Simulation summary

- SnGeBi$_{4}$Te$_{8}$ in P2/m, two-dimensional crystal, 1L: rVV10 conduction band minimum below the vacuum level 4.50 eV
- ordered Cd$_{0.8}$Zn$_{0.2}$O in R3m, (11$\bar{2}$0) face, thickness t = 3.5 Å: HSE06 conduction band minimum below the vacuum level 3.69 eV
- KAuC$_{2}$ in P4/mmm, (1 1 0) face, thickness t = 9.0 Å: r2SCAN conduction band minimum below the vacuum level 2.87 eV
- Pb$_{4}$SnSe$_{5}$ in Immm, (1 0 0) face, thickness t = 8.6 Å: PBEsol conduction band minimum below the vacuum level 3.69 eV